Calculated properties

Formula; Method; Remark; ΔHr(T = 298 K) [kJ mol⁻¹]
gas-phase reaction AlH2(CH3CH(CH3)O) → AlH2(CH3) + CH3CHO; r2SCAN-D4//PBE0-D3(BJ); not checked against measurements; 175.6